Simulation summary

## polar orthorhombic HfO2 (Pca2_1), H_i-Si_Hf complex, charge 0, spin 1/2, about C1 symmetry, nucleus: Si with 3 O at 1.64 to 1.66 Å and 1 H at 1.88 Å, part of the defect and with the most spin
PBEsol on HSE06 geometries results
remark: this charge is never the stable one; the electron may be partly the host's own
net spin within the atom's Voronoi cell: 0.364 electrons

## amorphous indium gallium zinc oxide with an atomic ratio of In:Ga:Zn = 1:4:1, In atom (bonded to 5 O at 2.00 to 2.39 Å), defect-free, melt-quenched sample 3
r2SCAN with semicore states results
remark: such values missed their lab check, which had only other elements; a learned potential made the glass
¹¹⁵In NQCC (C_Q): -296 MHz

## Al on Ge's site in free-standing monolayer GeS (puckered)
HSE06 results
remark: such sites, shapes and spins missed their lab check
M_tot (spin only, q = -1): 0.0 μB
shortest Al–S interatomic distance at charge -1: 2.21 angstrom
Al Bader charge, charge state -1: 2.31 e

## lone Ni adatom at a step of Ag(100) whose edge runs along a close-packed row
PBEsol results
remark: the same calculation in r2SCAN+rVV10 missed its lab check on barriers; the adatom is metastable, as it's lower once it enters or rearranges the surface; functionals disagree on its spin
E_d on the upper terrace (hop mechanism): 0.930 eV
activation energy for adatom hopping along the foot of the step: 0.585 eV
descent saddle-point energy for the hop mechanism, relative to the upper-edge adsorption site: 1.211 eV
saddle-point energy for hopping down the step relative to the terrace-diffusion saddle point: 0.303 eV
step-descent barrier by exchange, from the upper step edge: 0.311 eV
ESB for descent by exchange (descent transition state relative to terrace transition state): -0.596 eV

## amorphous In-Ga-O with In:Ga = 3:1, O atom (bonded to 3 In; 2.52 Å from the defect) at interstitial H (charge +1; as a hydroxyl; nearest metals In at 2.4 Å, In at 2.6 Å, In at 2.6 Å, In at 2.8 Å and In at 2.9 Å)
r2SCAN results
remark: not checked against measurements; a learned potential made the glass; without the cell's charged background, about 0.2 eV higher per unit of positive charge; with the core hole its sign may differ
initial-state contribution to the O 1s binding energy shift from the average over O atoms in the defect-free film: -0.09 eV
O 1s binding energy shift in the initial-state approximation, relative to the same atom without the defect: 0.08 eV

## zincblende ZnS (F-43m), Ni_i
DD-RSH-CAM results
remark: a lower state may be missing; this method missed its lab check on levels
ZPL energy for electron capture by the +2 charge state: 2.38 eV
reorganization energy for electron capture by the q = +2 defect: 0.43 eV
mean phonon energy of the q → q − 1 electron-capture transition with q = +2: 29 meV
lower limit of the Huang-Rhys parameter for electron capture at q = +2: 14.7
classical electron capture barrier for charge state +2: 2.25 eV
PL band maximum ħω_max for radiative capture of a CBM electron in charge state +2: 1.96 eV

## NbSi2 (P6222), dissolved Ti, rich limits set by the pure elements or spontaneous vacancies, ignoring other compounds
PBEsol on r2SCAN geometries results
remark: not checked against measurements
Q_int (equilibrium, Nb-rich, from the most stable site): 4.46 eV
Q_int (equilibrium, Si-rich, from the most stable site): 6.43 eV

## perovskite-type BaTiO3 in which 1 Ba are replaced by Bi and 1 Ba by K, per 8 formula units, lowest-energy ordering found, stress-free Cm structure, pseudocubic setting with a ≤ b ≤ c, clamped single-domain response at 0 K
r2SCAN+rVV10 with PBEsol's Born charges and ε∞ results
remark: this method missed its lab check; a very soft mode makes the permittivity uncertain along one axis; functionals give different space groups; the cell is polar, so this may be a frozen ferroelectric's response
static relative permittivity ε_r (lowest principal value): 19.5
intermediate principal static relative permittivity: 472
largest eigenvalue of the static dielectric tensor: 520